Simulation summary

With HSE06, we obtain for Sb replacing N in aluminum nitride AlN (charge +2, spin 1, about Cs symmetry, nucleus: Al with 3 N at 1.85 to 1.86 Å and 1 Sb at 2.44 Å, 2.44 Å from the atom with the most spin) (remark: the isotropic part lacks core polarization) a ²⁷Al isotropic hyperfine coupling constant of -7.17 MHz and a ²⁷Al anisotropic hyperfine constant b (A∥ = a + 2b) of 1.65 MHz.
With PBEsol on HSE06 geometries, we obtain for Y replacing Al neighboring Cl replacing O in alpha-Al$_{2}$O$_{3}$ [R-3c] (charge 0, spin 1/2, about C1 symmetry, nucleus: Al with 6 O at 1.83 to 2.02 Å, 2.89 Å from the atom with the most spin) (remark: this charge is never the stable one; the isotropic part lacks core polarization) a ²⁷Al isotropic hyperfine coupling constant of 51.7 MHz and a ²⁷Al anisotropic hyperfine constant b (A∥ = a + 2b) of 0.15 MHz.